Relaxed structures from a DFT study of one impact of a neutral 35 eV Ar atom on bare amorphous InGaZnO4; incident along the normal, aimed at a point 0.1 Å from the middle of the widest gap between the top atoms, on a line that passes 1.13 Å from O 1.8 Å below the top and 1.83 Å from Zn 2.4 Å below the top

They can include metastable forms, forms that only their symmetry keeps from distorting, and reference structures, such as a clean host or a free molecule. Many lattices were held, and may come from another functional. Learned potentials proposed many of the starting structures, and made any amorphous part.

A slab after an impact (24 Ga, 12 H, 24 In, 102 O and 24 Zn atoms), relaxed in RPBE with the first 40 atoms held:
186
Lattice="-10.5111 10.7511 0 -11.1469 -10.7511 0 0 0 25.4" pbc="T T F"
H -11.991 -3.848 2
H -15.499 1.301 2.038
H -4.67 1.301 2.038
H -11.673 6.903 2
H -9.315 -2.311 2.737
O -14.952 1.677 2.732
O -4.123 1.677 2.732
H -8.998 8.44 2.737
O -11.886 -3.925 2.95
O -13.108 -1.143 3.05
O -2.279 -1.143 3.05
O -11.568 6.826 2.95
H -15.204 -5.466 3.134
H -14.886 5.285 3.134
O -19.463 -2.1 3.381
O -8.634 -2.1 3.381
H -18.679 -0.605 3.561
H -7.85 -0.605 3.561
Zn -7.43 -3.63 3.902
Zn -7.112 7.121 3.902
O -15.553 -5.804 3.963
O -8.546 -5.073 4.016
Zn -15.572 3.032 4.03
Zn -4.743 3.032 4.03
O -15.235 4.947 3.963
O -8.228 5.678 4.016
Zn -10.381 -4.617 4.088
Ga -12.483 -2.461 4.071
In -13.96 0.346 4.124
In -3.131 0.346 4.124
Zn -10.063 6.134 4.088
Ga -12.165 8.29 4.071
O -18.088 -0.099 4.162
O -7.259 -0.099 4.162
O -16.59 -3.034 4.442
O -5.761 -3.034 4.442
H -12.424 -5.707 5.396
O -11.475 -5.479 5.447
H -12.106 5.044 5.396
O -11.157 5.272 5.447
O -10.556 7.934 5.099
O -10.914 -2.825 5.196
Ga -17.151 -1.425 5.233
Ga -6.34 -1.424 5.186
O -17.174 2.725 5.208
O -6.345 2.682 5.189
O -14.375 2.071 5.332
O -3.543 2.067 5.266
O -9.449 -7.514 5.415
In -8.237 1.339 5.443
O -9.161 3.17 5.371
Zn -9.136 9.191 5.356
O -13.614 -3.078 5.511
O -15.65 -0.41 5.522
O -4.821 -0.395 5.493
In -19.024 1.421 5.477
O -13.229 7.654 5.559
In -7.795 -6.204 5.736
In -15.282 -4.392 5.718
In -7.477 4.464 5.663
In -14.983 6.353 5.759
O -12.817 -0.355 5.863
O -1.939 -0.358 5.91
O -20.711 0.215 6.018
O -9.91 0.184 5.999
Zn -9.534 -1.747 6.125
O -18.537 -2.058 6.395
O -7.62 -2.038 6.392
Zn -13.825 -7.494 6.452
Ga -11.53 0.636 6.721
In -5.22 1.465 6.74
O -5.843 5.455 6.686
O -13.783 -5.587 6.844
O -6.206 -5.234 6.791
In -16.046 1.473 6.768
Zn -13.657 3.071 6.835
O -13.596 5.023 6.797
O -12.113 -8.297 6.863
In -11.86 -3.773 6.932
Ga -0.685 0.608 6.897
In -14.325 -1.385 7.005
In -3.511 -1.349 7.007
In -10.274 3.953 7.026
In -11.46 7.223 6.954
O -11.785 2.466 7.1
In -10.528 -7.004 7.184
O -18.047 1.083 7.333
O -7.241 1.129 7.334
O -8.587 5.162 7.405
Zn -17.605 -3.562 7.543
O -8.921 -5.746 7.636
Zn -6.739 -3.337 7.557
O -15.67 -3.016 7.602
O -4.771 -2.962 7.64
O -4.175 2.961 7.89
O -10.432 -2.375 8.035
O -10.273 8.706 8.023
O -15.246 2.865 8.183
Zn -19.525 -1.701 8.262
O -15.17 0.092 8.256
O -4.3 0.186 8.252
O -11.257 5.601 8.292
O -11.536 -5.316 8.473
O -13.166 -2.537 8.466
Zn -5.195 4.565 8.476
O -11.87 0.221 8.574
Zn -16.081 4.61 8.557
Ga -13.01 5.06 8.64
O -12.841 8.377 8.556
Ga -13.303 -5.881 8.747
O -1.218 0.433 8.815
O -9.739 -8.33 8.901
O -9.405 2.675 8.896
Ga -8.034 1.299 8.994
Ga -18.713 1.31 9.082
O -7.58 7.31 9.126
O -7.654 -3.571 9.221
Ga -11.675 -1.536 9.186
In -3.187 1.577 9.274
Ga -14.81 -3.306 9.429
Ga -11.403 9.37 9.378
O -14.857 -5.18 9.464
In -8.422 5.324 9.521
O -14.541 5.704 9.471
In -9.268 -5.157 9.644
Ga -3.815 -3.17 9.581
Zn -8.901 -2.126 9.584
In -11.244 1.981 9.552
O -12.681 3.53 9.648
O -19.087 -0.43 9.652
O -12.997 -7.441 9.797
O -6.566 4.34 9.834
O -8.868 -0.219 9.851
In -15.307 1.153 9.994
O -6.773 -5.963 10.275
O -17.313 1.828 10.27
O -16.13 -2.365 10.489
O -6.986 1.535 10.514
In -11.035 -8.378 10.555
Zn -6.363 -4.096 10.627
Zn -18.037 -2.442 10.717
O -5.241 -2.582 10.805
O -9.689 -3.512 10.853
O -11.505 -1.256 11.027
O -4.244 2.524 10.977
O -13.638 -3.233 11.105
O -13.098 7.657 11.126
Ga -6.091 3.047 11.156
O -9.552 5.696 11.227
O -10.82 9.541 11.155
O -10.319 -6.438 11.425
O -14.983 2.797 11.387
Ga -16.854 3.322 11.411
Zn -19.956 -0.398 11.53
Ga -13.201 3.343 11.47
Zn -8.189 0.267 11.606
O -11.996 1.84 11.561
Ga -13.827 -7.596 11.694
O -14.597 -0.176 11.678
Zn -12.693 0.075 11.734
Zn -11.234 -2.999 11.818
O -12.606 -8.997 11.899
Ga -14.987 -1.987 11.944
O -20.154 1.447 11.898
Zn -9.822 7.668 12.013
O -19.307 -2.12 12.103
Zn -1.795 -0.201 12.066
Ga -4.03 -2.201 12.291
O -3.574 -0.467 12.506
O -12.45 4.682 12.48
O -13.383 -6.125 12.715
Ga -12.856 6.552 12.702
Ga -13.737 -4.217 12.78
Ga -10.475 5.011 12.769
O -6.514 3.524 12.863
Ga -11.385 -5.875 13.023
In -9.058 -7.667 13.082
O -17.582 3.397 13.07
O -11.871 -4.068 13.283
O -11.041 6.783 13.269
O -8.47 0.615 13.377
O -3.856 -3.575 13.532
O -14.965 -3.035 13.479
In -8.219 2.622 13.51
O -9.793 3.819 13.925
O -10.516 -6.868 14.265
